First-principles data

Within DFT-r2SCAN, tetragonal HfNb2In (P4/mmm) is found to have a plasma frequency of 4.36 eV, a rms Fermi velocity of 3.88 ×10⁵ m/s, a resistivity times mean free path of 11.1 ×10⁻¹⁶ Ω m², a lowest plasma frequency of 3.72 eV, a highest plasma frequency of 4.65 eV and a resistivity times mean free path along best axis of 10.1 ×10⁻¹⁶ Ω m².
Within DFT-r2SCAN, Rb2Pb(CO3)2 (R-3m) is found to have a hole mass (in the ab plane) of 1.9 m_e and a hole mass (along c) of 24 m_e.